DFT results

Task: estimate the RPBE//rev-vdW-DF2 result for AlF3* → AlF2* + F* on the Al-terminated NiAl(100) surface (remark: this method puts whole depositions too far uphill).
Answer: reaction energy E_rxn, non-interacting separate adsorbates -0.01 eV

Q: What does r2SCAN+rVV10//rev-vdW-DF2 give for the reaction CoCl2* + SiI3* → CoCl* + SiClI3* on Co/Si-terminated CoSi2(110) (remark: this method puts whole depositions too far uphill)?
A: The reaction energy E_rxn, non-interacting separate adsorbates is 0.26 eV.